First-principles data

[MACE-MPA-0 (machine-learned potential)] NbHfBN [R3m, rhombohedral] (remark: without LO-TO splitting): highest-frequency Γ mode without LO–TO splitting = 525 cm-1
[HSE06] CaO₂ [Cmcm, orthorhombic], +3% isotropic strain within the (001) plane: maximum first-shell bond length around calcium = 2.460 Å, out-of-plane strain normal to (001) = -1.272 %